Relaxed structures from a DFT study of the aqueous cleavage of the Si-N bond of Si(NHSiH3)2(OH)-NHSiH3 (a cluster model of silicon nitride) by HF2⁻; 3 further explicit waters

They can include metastable forms and fragments. Learned potentials proposed many of the starting structures.

An intermediate (2 F, 20 H, 3 N, 4 O and 4 Si atoms, charge -1, singlet), relaxed in B3LYP-D4 in a continuum of water:
33
pbc="F F F"
O -0.668 -0.144 -1.884
Si 0.649 -0.475 -0.874
N -0.725 -0.647 0.568
Si -2.223 -1.56 0.165
N 1.142 -2.122 -0.644
Si 2.353 -2.957 -1.546
N 1.415 0.835 -0.045
Si 2.794 1.717 -0.583
F 1.757 -0.323 -2.202
F -1.746 1.802 1.419
O -1.93 2.306 -1.176
O -3.839 0.872 2.666
O 0.476 2.142 2.73
H -0.429 -0.068 -2.82
H -0.275 -1.046 1.401
H -2.774 -2.084 1.436
H -1.889 -2.686 -0.727
H -3.182 -0.63 -0.456
H 0.746 -2.659 0.125
H 2.446 -4.328 -0.973
H 3.704 -2.343 -1.453
H 2.028 -3.096 -2.989
H 1.064 1.127 0.868
H 2.575 2.455 -1.855
H 3.102 2.723 0.47
H 4.009 0.879 -0.768
H -1.032 0.305 0.871
H -1.52 1.482 -1.513
H -1.893 2.187 -0.195
H -3.032 1.222 2.202
H -3.554 0.035 3.06
H -0.39 2.078 2.245
H 0.843 3.001 2.477
